{"formula": "Nd2TeS2", "sg": "P-3m1, trigonal", "xc": "r²SCAN", "bulk modulus [GPa]": 61}
{"formula": "Ru2SiP", "sg": "Pmn21, orthorhombic", "xc": "r²SCAN", "bulk modulus [GPa]": 242}
{"formula": "PrNiGe2", "sg": "Cmcm, orthorhombic", "xc": "PBE", "bulk modulus [GPa]": 95}
{"formula": "rock-salt manganese(II) oxide", "xc": "r²SCAN", "bulk modulus [GPa]": 165, "experiment": "bulk modulus = 144 GPa (rocksalt (B1), Murnaghan fit, K' = 3.3, static compression)"}
{"formula": "LaNi2PtB", "sg": "Imma", "xc": "r²SCAN", "bulk modulus [GPa]": 139}
{"formula": "Hf2TaOs5Ga2", "sg": "R-3m, rhombohedral", "xc": "r²SCAN", "bulk modulus [GPa]": 257}
{"formula": "barium hydroxide", "sg": "Pnma, orthorhombic", "xc": "r²SCAN", "bulk modulus [GPa]": 33}
{"formula": "LiNi4ZnGe2", "sg": "R-3m, rhombohedral", "xc": "r²SCAN", "bulk modulus [GPa]": 156}
{"formula": "Pt2CrO6", "sg": "Pmn21, orthorhombic", "xc": "r²SCAN+U", "bulk modulus [GPa]": 174}
{"formula": "PrCo3B2", "sg": "P6/mmm", "xc": "PBE", "bulk modulus [GPa]": 196}
{"formula": "Pt2ZnAl", "sg": "I4/mmm, tetragonal", "xc": "r²SCAN", "bulk modulus [GPa]": 205}
{"formula": "3R-silver indium oxide", "xc": "r²SCAN+rVV10", "bulk modulus [GPa]": 132}
{"formula": "LaNi2Sn2", "sg": "P21/m, monoclinic", "xc": "PBE", "bulk modulus [GPa]": 92}
{"formula": "Sr2InTaO6", "sg": "P21/c, monoclinic", "xc": "r²SCAN", "bulk modulus [GPa]": 161}
{"formula": "TlMn3AlO8", "sg": "R-3m, rhombohedral", "xc": "r²SCAN+rVV10", "bulk modulus [GPa]": 68}
{"formula": "LaClF2", "sg": "Cmcm, orthorhombic", "xc": "r²SCAN", "bulk modulus [GPa]": 59}